First-principles data

a single S atom adsorbed on Au(111) was studied in transition-state theory on PBEsol with r²SCAN+rVV10's prefactor (remark: the same calculation in r2SCAN+rVV10 missed its lab check on barriers), where its k_hop per path along the easiest direction (T = 25 °C) equals 46000 s⁻¹, its k_hop per path along the easiest direction (T = 100 °C) equals 1.9e+06 s⁻¹, its k_hop per path along the easiest direction (T = 250 °C) equals 1.4e+08 s⁻¹ and its k_hop per path along the easiest direction (T = 400 °C) equals 1.5e+09 s⁻¹.